RbBe$_{2}$(BO$_{3}$)F$_{2}$ (R$\bar{3}$c, #167) by DFT-r2SCAN → net magnetization 0.00 Bohr magnetons per atom